Computed values

With DFT (r2SCAN), we obtain for Mg4Ag3In (space group P4/mmm) a volume of 19.0 Å³ per atom. With DFT (r2SCAN), we obtain for type III GdKP4O12 a net moment of 0.39 μB per atom. Calculations on K2GeSi3O9 (space group P63/m) with DFT (r2SCAN) yield a volume of 12.6 Å³ per atom. Calculations on C8H8N2Se (space group P21/c) with r2SCAN+rVV10 yield a volume of 10.1 Å³ per atom.